First-principles data

formula & space group & functional & E$_{f}$ [eV per atom] \\
\hline
VCoAs & Pnma & r2SCAN & -0.44 \\
LaZnPO & P4/nmm & r2SCAN+rVV10 & -2.12 \\
matlockite-type BaBrF & P4/nmm & HSE06 & -3.30 \\
Ba$_{2}$Ta$_{2}$O$_{7}$ & Cmcm & r2SCAN & -3.30 \\